Computed values

| Compound | Space group | Case | Method | Result |
|---|---|---|---|---|
| Ge3 La7 | No. 186 | - | r²SCAN | maximum on-site magnetic moment 0.30 Bohr magnetons; net magnetization 0.00 T; absolute value of the spin polarization at EF 0.00 %; energy change from FM to the most stable non-FM ordering -169 meV per magnetic atom |
| Cu1 N4 Ti6 | No. 166 | - | r²SCAN | crystal density 5.44 g/cc; energy relative to competing phases 55 meV per atom; crystal binding energy relative to isolated atoms 6.12 eV per atom; DOS at the Fermi level 0.51 per eV per atom |
| Au2 Si2 Y5 | No. 64 | - | r²SCAN | average volume per atom 24.2 Å3/atom |
| Si2 Th1 W1 | No. 62 | (011) face | LDA | work function Φ 3.47 eV |
| Ta3 Te2 | No. 139 | - | r²SCAN+rVV10 | net magnetic moment μ 0.00 μ_B/atom |
| Ta1 Te6 Zr2 | No. 12 | - | vdW-DF-cx | average volume per atom 27.8 Å3/atom |
| Bi1 Cu3 O6 | No. 65 | - | r²SCAN | enthalpy of formation -0.72 eV per atom |
| potassium dimolybdate | No. 2 | - | r²SCAN | position of the hole polaron level relative to the valence band edge 2.56 eV; self-trapping energy for holes 0.92 eV; depth of the small hole polaron state localised on oxygen 2.56 eV |